Calculated properties

With r2SCAN meta-GGA, we obtain for a neutral iron-on-aluminum antisite (FeAl) (next to 10 Fe) in ordered Fe5Ga0.5Al2.5 in C2 (32-atom cell) (remark: doubtful: the cells may differ in a second way, such as a distortion that only some of them made, so their differences needn't come from the stated change) an average outward breathing displacement of the defect's nearest neighbours of -0.031 Å and a largest atomic shift in the host crystal of 0.282 Å.
With DFT (PBEsol), we obtain for a neutral vacancy on the iridium sublattice (VIr) in AlCoIrMn in F-43m (32-atom cell, from the pure elements) a formation enthalpy of 2.00 eV.
With HSE06 hybrid DFT, we obtain for Zn2Pd9W in P4/mmm a formation energy of -0.36 eV per atom.
With DFT-LDA, we obtain for Y2Co2In in P4/mbm (remark: doubtful: it includes the strain energy of another functional's geometry) a formation energy of -0.30 eV per atom.
With PET-OMat-S (machine-learned potential), we obtain for EuHBr in P4/nmm a Hill-averaged shear modulus G_H of 16.46 GPa, a Young's modulus (Voigt–Reuss–Hill average) of 40.12 GPa, a c11 of 68.73 GPa, a c12 of 19.89 GPa, a c13 of 20.40 GPa and a c33 of 17.31 GPa.
Calculations on a free-standing 2D crystal of ordered Hf0.6Ti0.4Se2 in C2/m (2 layers) with HSE06+D3 yield a calculated minimum vertical band gap of 0.699 eV.
With r2SCAN meta-GGA, we obtain for the (11-20) surface of VMoN2 in P-6m2 (7.0 Å film) a D(E) averaged from about 0.2 eV below to about 0.2 eV above E_F of 0.531 states/eV per atom.
Calculations on the (001) surface of Au6CuAl2 in Fmmm (18.6 Å film) with DFT (PBEsol) yield a specific surface energy of 1.17 J m⁻².
Calculations on a neutral vacancy on the silicon sublattice (VSi) (site 4 of 4) in Si2CGe in Pmc21 (32-atom cell) with v2-sregTM yield a D(E) averaged from about 0.4 eV below to about 0.4 eV above E_F of 0.201 states/eV per atom.
Calculations on oxygen replacing sulfur (OS) in Ni5GeS2 in I4/mmm (1 in 8) with rVV10 yield a D(E) averaged from about 0.4 eV below to about 0.4 eV above E_F of 0.677 states/eV per atom, a spin polarisation near the Fermi level of -0.27 % and a maximum local spin moment of 0.195 μB.
Calculations on magnesium replacing indium (MgIn) (site 2 of 5) in GaIn5P3As3 in Pm (1 in 10) with r2SCAN meta-GGA yield a lattice constant a of 7.251 Å, a lattice parameter b of 4.148 Å, a c of 10.34 Å, a mean dopant–neighbour distance over the 4 closest atoms of 2.552 Å and an atomic volume change ΔΩ/Ω_0 of -0.754 %.
Calculations on WPt2Ni in I4/mmm with DFT (PBEsol) yield a c13 of 246.6 GPa, a c33 of 440.5 GPa, a c44 of 169.1 GPa, a Poisson's ratio from the Hill-averaged bulk and shear moduli of 0.315, a longitudinal wave speed c_L in a polycrystal of 5.037 km s⁻¹ and a transverse wave speed c_T in a polycrystalline solid of 2.616 km s⁻¹.